Relaxed structures from a DFT study of O on S's site at the S core of the 30° Shockley partial in ZnS (F-43m)

They can include metastable forms and reference structures, such as a clean host or a free molecule. Learned potentials proposed many of the starting structures, and made any amorphous part.

The defect in the dipole's cell (OS287Zn288, charge +1, net moment 1 μB), relaxed in r2SCAN:
576
Lattice="20.4859 -18.6917 0.9476 19.2474 18.6917 -1.1336 0 0 15.2456" pbc="T T T"
Zn 12.671 9.674 -0.465
Zn 25.904 9.757 -0.525
S 12.695 12.033 -0.464
S 25.9 12.07 -0.484
S 21.551 5.829 -0.364
Zn 17.097 6.563 -0.365
Zn 23.731 6.634 -0.423
S 17.097 8.907 -0.4
S 23.716 8.954 -0.441
Zn 19.297 9.7 -0.395
S 19.318 12.038 -0.377
Zn 14.915 12.795 -0.391
Zn 21.52 12.838 -0.405
Zn 21.607 3.503 -0.278
S 21.566 15.17 -0.342
Zn 17.188 15.934 -0.305
S 17.464 -0.419 -0.053
S 24.024 -0.402 -0.074
Zn 19.622 0.379 -0.081
Zn 26.152 0.442 -0.106
Zn 12.988 0.296 -0.041
S 21.999 -3.503 0.097
Zn 17.525 -2.744 0.129
Zn 24.194 -2.741 0.114
S 15.344 -3.534 0.243
S 28.752 -3.444 0.218
Zn 15.448 -5.844 0.264
Zn 28.739 -5.831 0.304
S 13.254 -6.6 0.435
Zn 30.993 -2.777 0.538
Zn 8.853 -5.865 0.559
S 35.449 -3.548 0.624
S 8.908 -3.561 0.67
Zn 11.168 -2.935 0.671
Zn 4.526 -2.716 0.74
S 11.046 -0.637 0.791
S 31.183 -0.399 0.808
S 37.781 -0.414 0.752
Zn 8.974 0.349 0.832
Zn 35.613 0.385 0.8
S 4.6 -0.381 0.851
Zn 2.43 0.408 0.908
S 35.748 2.715 0.983
Zn 4.829 3.519 1.08
Zn 31.47 3.607 1.114
S 9.3 2.672 1.153
S 31.446 5.903 1.185
Zn 7.115 6.601 1.234
Zn 29.256 0.63 1.316
S 29.255 2.875 1.348
Zn 11.562 3.359 1.428
S 11.556 5.74 1.397
Zn 27.029 6.708 1.356
S 13.775 8.891 1.447
S 27.038 9.016 1.368
Zn 24.809 12.856 1.431
S 18.231 5.802 1.546
S 24.861 5.866 1.478
Zn 13.763 6.533 1.486
Zn 20.422 6.596 1.538
S 20.41 8.929 1.509
Zn 15.983 9.674 1.501
Zn 22.603 9.729 1.468
S 16.01 12.022 1.515
S 22.612 12.056 1.494
Zn 18.22 12.811 1.531
S 16.099 2.66 1.597
S 22.737 2.719 1.635
Zn 18.283 3.463 1.628
Zn 24.886 3.55 1.555
S 18.27 15.151 1.595
Zn 20.483 15.956 1.573
S 20.738 -0.403 1.84
S 27.325 -0.383 1.828
Zn 16.324 0.322 1.834
Zn 22.899 0.395 1.817
S 14.189 -0.511 1.887
S 23.087 -15.948 2.018
S 18.678 -3.515 2.023
S 25.354 -3.487 2.039
Zn 20.862 -2.735 1.993
Zn 18.711 -15.175 2.056
S 18.764 -12.844 2.13
S 25.374 -12.83 2.105
Zn 20.972 -12.055 2.096
S 20.987 -9.718 2.122
Zn 23.192 -8.944 2.121
S 23.186 -6.601 2.092
Zn 18.748 -5.843 2.102
Zn 25.39 -5.842 2.125
Zn 14.038 -2.853 2.118
Zn 27.564 -2.753 2.086
Zn 14.41 -12.032 2.218
S 27.622 -9.733 2.183
Zn 16.591 -8.941 2.177
S 16.56 -6.623 2.17
S 29.852 -6.612 2.227
S 14.392 -9.721 2.265
Zn 29.838 -8.984 2.274
Zn 12.176 -5.637 2.31
O 12.17 -3.641 2.293
Zn 9.999 -8.885 2.396
S 10.007 -6.569 2.446
Zn 32.078 -5.887 2.385
S 32.116 -3.522 2.446
Zn 34.359 -2.773 2.533
S 5.59 -3.515 2.634
Zn 7.794 -2.731 2.563
S 7.825 -0.404 2.706
S 34.49 -0.423 2.696
Zn 32.359 0.429 2.737
Zn 38.884 0.39 2.668
S 1.325 -0.396 2.805
Zn 5.688 0.412 2.774
Zn 34.699 3.53 2.9
S 5.93 2.742 2.985
S 32.484 2.74 3.003
Zn 8.194 3.442 3.064
S 8.22 5.803 3.141
Zn 30.349 6.69 3.103
S 28.143 5.932 3.249
S 10.456 8.91 3.244
Zn 28.117 3.645 3.265
Zn 10.446 6.541 3.285
Zn 12.67 9.672 3.345
Zn 25.906 9.76 3.282
S 12.695 12.031 3.347
S 25.904 12.072 3.322
S 12.762 2.64 3.38
S 14.906 5.788 3.403
S 21.551 5.829 3.445
Zn 17.106 6.571 3.444
Zn 23.731 6.635 3.386
S 17.099 8.913 3.41
S 23.717 8.955 3.367
Zn 19.3 9.703 3.415
S 19.317 12.039 3.434
Zn 14.914 12.795 3.42
Zn 21.519 12.837 3.406
S 19.433 2.706 3.548
S 26.007 2.748 3.466
Zn 14.958 3.443 3.478
Zn 21.607 3.503 3.531
S 21.561 15.169 3.47
Zn 17.188 15.934 3.509
S 24.024 -0.402 3.74
Zn 19.612 0.379 3.729
Zn 26.153 0.442 3.706
S 11.043 -0.66 3.755
S 17.448 -0.413 3.76
Zn 13.095 0.335 3.753
Zn 21.997 -15.168 3.927
S 21.999 -3.502 3.91
Zn 17.51 -2.74 3.895
Zn 24.193 -2.741 3.927
S 19.783 -15.966 3.956
S 22.062 -12.831 3.999
Zn 17.683 -12.053 4.044
Zn 24.276 -12.055 4.01
S 24.303 -9.709 4.03
Zn 19.883 -8.945 4.032
S 19.863 -6.612 4.011
S 26.526 -6.591 4.042
Zn 22.059 -5.841 3.993
S 15.324 -3.534 3.975
S 28.752 -3.444 4.029
Zn 11.192 -2.945 3.969
S 15.476 -12.84 4.114
S 17.683 -9.727 4.08
Zn 26.517 -8.951 4.079
Zn 15.443 -5.848 4.081
Zn 28.739 -5.831 4.115
Zn 13.278 -8.917 4.16
S 13.247 -6.603 4.165
S 11.081 -9.697 4.286
Zn 30.993 -2.778 4.35
Zn 8.854 -5.85 4.36
S 8.925 -3.55 4.4
S 35.449 -3.548 4.437
Zn 4.519 -2.718 4.553
S 31.183 -0.399 4.62
S 37.78 -0.414 4.569
Zn 9.094 0.293 4.62
Zn 35.612 0.384 4.614
S 4.581 -0.384 4.662
Zn 2.418 0.41 4.722
S 35.748 2.714 4.796
Zn 4.829 3.519 4.889
Zn 31.47 3.61 4.925
S 9.34 2.638 4.963
S 31.445 5.905 4.994
Zn 7.117 6.599 5.036
Zn 29.257 0.631 5.127
S 29.255 2.876 5.158
Zn 11.583 3.37 5.243
S 11.562 5.749 5.207
Zn 27.019 6.687 5.167
S 27.011 8.99 5.18
Zn 24.817 12.865 5.238
S 24.85 5.856 5.29
Zn 13.768 6.541 5.297
Zn 20.432 6.606 5.349
S 13.778 8.898 5.258
S 20.416 8.937 5.319
Zn 15.986 9.678 5.312
Zn 22.61 9.735 5.278
S 16.012 12.025 5.326
S 22.619 12.062 5.303
Zn 18.222 12.813 5.344
S 16.118 2.704 5.412
S 22.73 2.715 5.446
Zn 18.304 3.485 5.441
Zn 24.881 3.541 5.367
S 18.241 5.819 5.357
S 18.273 15.154 5.408
Zn 20.486 15.957 5.388
S 27.327 -0.383 5.64
Zn 16.328 0.377 5.647
Zn 22.89 0.391 5.629
S 14.177 -0.415 5.705
S 20.725 -0.403 5.652
S 23.086 -15.947 5.828
S 18.653 -3.505 5.816
Zn 20.845 -2.735 5.797
Zn 18.71 -15.175 5.87
S 18.763 -12.844 5.943
S 25.374 -12.83 5.915
Zn 20.971 -12.054 5.91
S 20.987 -9.718 5.936
Zn 23.192 -8.944 5.934
S 23.186 -6.6 5.904
Zn 18.741 -5.833 5.911
Zn 25.39 -5.842 5.936
S 25.355 -3.487 5.851
Zn 27.565 -2.753 5.897
Zn 14.269 -2.739 5.906
Zn 14.405 -12.016 6.026
S 27.623 -9.734 5.99
Zn 16.581 -8.937 5.988
S 16.55 -6.615 5.984
S 29.853 -6.613 6.037
S 12.126 -3.591 6.018
S 14.376 -9.701 6.066
Zn 29.839 -8.984 6.083
Zn 12.167 -5.881 6.109
Zn 9.968 -8.936 6.208
Zn 32.079 -5.887 6.196
S 9.957 -6.633 6.253
S 32.117 -3.522 6.258
Zn 34.36 -2.773 6.346
Zn 7.845 -2.714 6.332
S 5.621 -3.506 6.428
S 7.86 -0.394 6.474
S 34.49 -0.423 6.51
Zn 32.359 0.43 6.548
Zn 38.889 0.39 6.485
S 1.331 -0.395 6.626
Zn 5.717 0.406 6.554
Zn 34.697 3.534 6.71
S 5.94 2.741 6.786
S 32.484 2.74 6.813
Zn 8.203 3.444 6.85
S 8.223 5.807 6.941
Zn 30.348 6.682 6.917
Zn 28.116 3.64 7.077
S 28.141 5.926 7.062
Zn 10.448 6.549 7.093
S 10.458 8.917 7.054
Zn 25.9 9.759 7.096
S 25.899 12.071 7.134
S 12.769 2.677 7.198
S 14.912 5.806 7.217
Zn 23.731 6.635 7.199
S 17.104 8.922 7.221
S 23.713 8.955 7.18
Zn 12.672 9.676 7.157
Zn 19.306 9.709 7.226
S 12.697 12.035 7.159
S 19.324 12.045 7.245
Zn 14.916 12.797 7.232
Zn 21.528 12.843 7.216
S 26.005 2.745 7.278
Zn 14.963 3.463 7.294
Zn 21.609 3.504 7.345
S 21.552 5.831 7.258
Zn 17.113 6.582 7.256
S 21.581 15.175 7.278
Zn 17.191 15.935 7.322
S 19.435 2.712 7.364
S 24.021 -0.403 7.55
Zn 19.601 0.385 7.544
Zn 26.15 0.439 7.517
S 10.971 -0.541 7.568
S 17.431 -0.399 7.577
Zn 13.021 0.359 7.592
Zn 21.999 -15.169 7.74
S 21.992 -3.501 7.714
Zn 17.551 -2.727 7.731
Zn 24.189 -2.742 7.735
S 19.785 -15.966 7.768
S 22.063 -12.831 7.811
Zn 24.277 -12.055 7.821
S 24.304 -9.71 7.841
Zn 19.88 -8.942 7.841
S 19.858 -6.608 7.818
Zn 22.055 -5.839 7.803
S 15.372 -3.508 7.824
S 28.752 -3.445 7.841
S 15.473 -12.836 7.921
Zn 17.681 -12.051 7.855
S 17.679 -9.724 7.888
Zn 26.518 -8.95 7.887
S 26.526 -6.59 7.852
Zn 15.436 -5.829 7.891
Zn 28.74 -5.832 7.926
Zn 13.281 -8.935 7.994
S 13.252 -6.624 8.023
Zn 11.038 -2.751 7.982
S 11.078 -9.706 8.1
Zn 8.855 -5.855 8.171
S 8.854 -3.551 8.236
S 35.452 -3.546 8.249
Zn 30.993 -2.778 8.161
Zn 4.548 -2.714 8.352
S 31.183 -0.399 8.431
S 37.782 -0.413 8.383
Zn 9.092 0.365 8.427
Zn 35.613 0.387 8.426
S 4.626 -0.378 8.469
Zn 2.452 0.405 8.533
S 35.747 2.718 8.607
Zn 4.837 3.516 8.692
Zn 31.469 3.605 8.737
S 9.318 2.697 8.782
S 31.445 5.9 8.807
Zn 7.118 6.605 8.836
Zn 29.255 0.627 8.939
S 29.254 2.872 8.97
Zn 11.569 3.394 9.048
S 11.561 5.769 9.02
Zn 27.019 6.689 8.979
S 27.013 8.993 8.992
S 24.851 5.857 9.102
Zn 13.77 6.549 9.111
S 13.781 8.905 9.071
S 20.415 8.938 9.132
Zn 15.99 9.683 9.125
Zn 22.608 9.737 9.091
S 16.017 12.03 9.138
S 22.62 12.064 9.116
Zn 24.819 12.866 9.051
S 16.112 2.705 9.226
Zn 24.883 3.542 9.179
S 18.239 5.819 9.17
Zn 20.43 6.606 9.162
Zn 18.228 12.816 9.155
S 18.284 15.156 9.219
Zn 20.502 15.957 9.198
S 22.732 2.716 9.259
Zn 18.3 3.485 9.256
S 27.324 -0.386 9.45
Zn 22.892 0.393 9.439
S 14.136 -0.407 9.534
S 20.728 -0.402 9.459
Zn 16.3 0.377 9.471
S 23.095 -15.95 9.637
S 18.676 -3.506 9.643
Zn 20.863 -2.733 9.614
Zn 18.711 -15.174 9.681
S 25.378 -12.831 9.723
Zn 20.97 -12.054 9.721
S 20.985 -9.717 9.745
Zn 23.191 -8.944 9.744
S 23.184 -6.6 9.714
Zn 18.742 -5.834 9.723
Zn 25.389 -5.843 9.747
S 25.351 -3.488 9.66
Zn 27.562 -2.755 9.708
Zn 14.249 -2.726 9.733
S 18.762 -12.843 9.754
Zn 14.408 -12.029 9.841
S 27.624 -9.729 9.798
Zn 16.583 -8.935 9.8
S 16.55 -6.613 9.79
S 29.854 -6.61 9.849
S 14.384 -9.717 9.889
Zn 29.841 -8.982 9.895
Zn 12.141 -5.825 9.936
S 12.083 -3.518 9.941
Zn 9.97 -8.932 10.018
Zn 32.08 -5.886 10.008
S 9.952 -6.626 10.068
S 32.117 -3.521 10.07
Zn 34.36 -2.772 10.156
Zn 7.826 -2.717 10.172
S 5.611 -3.502 10.254
S 7.919 -0.388 10.296
S 34.489 -0.422 10.32
Zn 38.9 0.389 10.293
S 1.346 -0.395 10.432
Zn 5.754 0.407 10.375
Zn 32.359 0.43 10.361
Zn 34.698 3.534 10.524
S 5.937 2.744 10.599
S 32.484 2.741 10.627
Zn 8.182 3.488 10.664
Zn 30.348 6.682 10.728
S 8.217 5.838 10.754
Zn 28.117 3.639 10.889
S 28.141 5.926 10.872
Zn 10.449 6.555 10.911
S 10.459 8.923 10.868
Zn 25.9 9.76 10.908
S 25.899 12.073 10.948
S 12.743 2.666 11
S 14.905 5.796 11.029
Zn 23.73 6.635 11.011
S 17.102 8.918 11.034
S 23.713 8.955 10.992
Zn 12.674 9.678 10.97
Zn 19.304 9.707 11.039
S 12.698 12.037 10.971
Zn 14.917 12.798 11.043
Zn 21.528 12.843 11.03
S 26.006 2.745 11.089
Zn 14.945 3.449 11.107
S 21.551 5.831 11.07
Zn 17.106 6.576 11.069
S 19.325 12.044 11.057
S 21.586 15.176 11.096
Zn 17.193 15.935 11.129
S 19.435 2.71 11.175
Zn 21.608 3.504 11.157
Zn 19.604 0.383 11.35
Zn 26.152 0.439 11.328
S 17.438 -0.404 11.379
S 24.023 -0.404 11.359
Zn 12.969 0.345 11.402
Zn 22.005 -15.171 11.548
S 21.996 -3.502 11.534
Zn 17.55 -2.731 11.546
Zn 24.192 -2.743 11.55
S 19.79 -15.966 11.577
S 22.066 -12.833 11.62
Zn 24.281 -12.057 11.63
S 19.86 -6.61 11.63
Zn 22.057 -5.84 11.614
S 15.373 -3.516 11.636
S 15.473 -12.836 11.74
Zn 17.681 -12.051 11.667
S 17.679 -9.725 11.7
S 24.305 -9.711 11.651
Zn 26.519 -8.951 11.698
Zn 19.88 -8.943 11.653
S 26.526 -6.591 11.663
Zn 15.438 -5.834 11.701
Zn 28.739 -5.831 11.738
S 28.751 -3.444 11.651
Zn 13.281 -8.936 11.804
S 13.251 -6.625 11.826
S 11.078 -9.707 11.91
Zn 11.039 -2.747 11.935
Zn 8.857 -5.855 11.992
Zn 30.992 -2.778 11.972
S 8.855 -3.549 12.071
S 35.453 -3.545 12.059
Zn 4.553 -2.714 12.184
S 11.069 -0.518 12.242
S 31.181 -0.399 12.242
S 37.784 -0.414 12.188
Zn 9.023 0.396 12.233
Zn 35.615 0.385 12.235
S 4.638 -0.376 12.28
Zn 2.459 0.404 12.342
S 35.751 2.715 12.417
Zn 4.836 3.516 12.508
Zn 31.47 3.61 12.55
S 9.285 2.718 12.586
S 31.445 5.906 12.621
Zn 7.115 6.609 12.659
Zn 29.256 0.631 12.751
S 29.255 2.876 12.783
S 11.556 5.753 12.834
Zn 27.019 6.687 12.789
S 27.011 8.99 12.802
Zn 11.548 3.37 12.858
S 24.851 5.856 12.913
Zn 13.764 6.538 12.924
S 13.778 8.896 12.884
S 20.415 8.936 12.944
Zn 15.986 9.676 12.936
Zn 22.609 9.736 12.904
S 16.013 12.024 12.949
S 22.621 12.064 12.93
Zn 24.819 12.869 12.866
S 16.109 2.693 13.035
Zn 24.882 3.541 12.99
S 18.236 5.815 12.982
Zn 20.428 6.605 12.974
Zn 18.223 12.813 12.966
S 18.276 15.153 13.029
Zn 20.489 15.957 13.006
S 22.732 2.715 13.071
Zn 18.294 3.481 13.067
Zn 22.894 0.391 13.248
S 20.731 -0.405 13.267
S 27.326 -0.384 13.262
Zn 16.333 0.365 13.288
S 23.095 -15.95 13.45
Zn 20.853 -2.736 13.429
S 14.195 -0.433 13.353
Zn 18.714 -15.175 13.49
S 25.377 -12.832 13.537
Zn 20.973 -12.056 13.53
S 23.186 -6.601 13.525
Zn 18.743 -5.836 13.535
S 18.664 -3.509 13.465
S 25.355 -3.488 13.473
Zn 27.564 -2.753 13.52
S 18.765 -12.844 13.563
S 20.988 -9.719 13.555
S 27.622 -9.726 13.614
Zn 16.581 -8.939 13.612
Zn 23.194 -8.945 13.555
S 16.553 -6.618 13.6
Zn 25.391 -5.843 13.559
Zn 14.273 -2.748 13.562
Zn 14.404 -12.016 13.657
S 14.377 -9.702 13.711
Zn 29.84 -8.98 13.709
S 29.853 -6.609 13.661
Zn 9.968 -8.938 13.828
Zn 12.167 -5.878 13.761
Zn 32.079 -5.885 13.819
S 9.956 -6.635 13.882
S 12.128 -3.588 13.856
S 32.117 -3.521 13.88
Zn 34.36 -2.773 13.966
Zn 7.861 -2.716 14.019
S 5.632 -3.501 14.081
S 7.886 -0.387 14.135
S 34.489 -0.423 14.129
Zn 38.895 0.39 14.1
S 1.339 -0.395 14.235
Zn 5.726 0.406 14.211
Zn 32.359 0.429 14.17
Zn 34.699 3.53 14.332
S 5.929 2.743 14.419
S 32.485 2.74 14.437
Zn 8.176 3.477 14.492
Zn 30.349 6.691 14.543
S 8.215 5.829 14.575
Zn 28.118 3.645 14.701
S 28.143 5.933 14.685
Zn 10.447 6.547 14.722
S 10.457 8.916 14.68
S 12.727 2.617 14.811
S 14.897 5.772 14.84
S 26.008 2.748 14.901
Zn 14.931 3.419 14.916
S 19.434 2.705 14.985
S 19.788 -15.966 15.389
Zn 22.003 -15.17 15.36
S 22.065 -12.832 15.432
Zn 24.28 -12.057 15.443
S 19.863 -6.613 15.44
Zn 22.059 -5.841 15.425
S 15.477 -12.84 15.545
Zn 17.684 -12.054 15.476
S 17.683 -9.728 15.509
S 24.304 -9.711 15.464
Zn 26.518 -8.951 15.514
Zn 19.883 -8.945 15.463
S 26.526 -6.591 15.476
Zn 13.278 -8.914 15.638
S 11.081 -9.696 15.725
